DFT results

Compound & Symmetry & Theory & Remark & Electron effective mass m* [mₑ] \\
\hline
CsRbLi$_2$Te$_2$ & P4mm & r2SCAN meta-GGA & - & 0.27 \\
K5AuP2 & R-3m & DFT (PBEsol) & - & 0.26 \\
NaGaGeSe$_2$S$_2$ & C2 & r2SCAN meta-GGA & - & 0.43 \\
Al$_8$AsN$_7$ & F$\bar{4}$3m & HSE06 hybrid DFT & - & 0.29 \\
InPS$_3$ & C2/m & HSE06+D3(BJ) & - & 0.46 \\
HgPb2I2Cl2 & Cm & r²SCAN+rVV10+SOC & - & 0.27 \\
InScAl$_6$N$_8$ & P3m1 & DFT (PBEsol) & - & 0.46 \\
Ba$_2$Sr$_2$AsSbI$_2$ & P2/m & DFT (PBEsol) & doubtful & 0.38 \\
CsMgBeBr$_5$ & P1 & DFT (PBEsol) & - & 0.35 \\
La$_3$Au$_3$SbP$_2$H$_3$ & R3 & revTPSS & doubtful: the gap is so narrow that the bands may be inverted & 0.18 \\
MgZn4SSe4 & R3m & r2SCAN meta-GGA & - & 0.16 \\
CsZnBiBr$_6$ & P312 & DFT (PBEsol) & - & 0.89 \\
Hg2I4BrCl & P1 & r²SCAN+D3(BJ) & - & 0.77 \\
MgCd$_2$Zn$_3$Se$_6$ & P3m1 & r2SCAN meta-GGA & - & 0.13 \\
Ag$_2$AlBSe$_4$ & I$\bar{4}$ & DFT-LDA & - & 0.13 \\
Hf$_4$TiS$_6$Se$_4$ & P3m1 & BEEF-vdW & doubtful: the gap is so narrow that the bands may be inverted & 1.18 \\
Sr$_2$HgO$_2$Br$_2$ & C2/m & WC & - & 0.43 \\
Al$_2$B$_6$N$_5$P$_3$ & P3m1 & MS2 & doubtful & 0.69 \\
La$_3$YO$_8$ & Cm & DFT-LDA & - & 1.29 \\
CsKTa$_2$O$_6$ & Fm$\bar{3}$m & revTPSS & - & 0.39 \\
Be$_2$CdZn$_2$Se$_5$ & R3m & optB88-vdW & - & 0.13 \\
PbSc$_2$S$_4$ & R$\bar{3}$m & HLE17 & - & 1.99 \\
HfZrPt$_2$S$_6$Se$_2$ & Cm & r²SCAN+D3(BJ) & doubtful & 0.61 \\
In$_2$CH$_2$ & P$\bar{3}$m1 & DFT-LDA & - & 0.44 \\